Calculated properties

[r²SCAN+rVV10] α-cristobalite SiO2(101) surface with a single-silanol density of 4.9 nm⁻², reaction O-Sn(NMe2)3* + NH2 → O-Sn(NMe2)2(NMeCH2)* + NH3 (hydrogen abstraction by a radical; following O-H* + Sn(NMe2)4 → O-Sn(NMe2)3* + HNMe2; the grafted Sn is bonded to one O of the surface), 1.63 nm² supercell (remark: not checked against measurements; a lower path may exist; depends on whether the radical takes a hydrogen bond): energy barrier measured from the adsorbed state = 0.00 eV, ΔE‡ measured from the infinitely separated reactants = -0.16 eV, Ea,rev (from adsorbed products) = 1.25 eV, energetic span δE, max(Ej − Ei) with state j after state i, desorption included = 0.60 eV
[rev-vdW-DF2//r²SCAN+rVV10] clean Si(001) 2×1, reaction AsH3(g) → AsH2* + H* (dissociative adsorption) at facing atoms of two dimer rows (bare Si and bare Si), 2.36 nm² supercell (remark: r2SCAN+rVV10 missed its lab check on barriers; a state with two lone dangling bonds may have a lower, spin-polarized form): energy barrier measured from the adsorbed state = 0.09 eV, ΔE‡ measured from the infinitely separated reactants = -0.76 eV, reverse barrier height Eb,rev = 1.11 eV